Formula & Symmetry & System & Method & Result \\
\hline
Zr$_6$ZnSb$_2$ & P$\bar{6}$2m & - & r2SCAN meta-GGA & density of states within about 0.4 eV of the Fermi level 0.647 states/eV per atom \\
Fe$_3$PtNi$_8$ & P2/m & - & HSE06 hybrid DFT & density of states within about 0.4 eV of the Fermi level 0.264 states/eV per atom; spin polarisation near the Fermi level -28.48 %; largest spin moment on one atom 3.566 μB \\
CaIrO3 & Cmcm & Bi substituting for Ir, 1 in 6 & HSE06 hybrid DFT & density of states within about 0.4 eV of the Fermi level 0.215 states/eV per atom \\
Mg7In2Ga & P3m1 & - & BEEF-vdW & density of states within about 0.4 eV of the Fermi level 0.368 states/eV per atom \\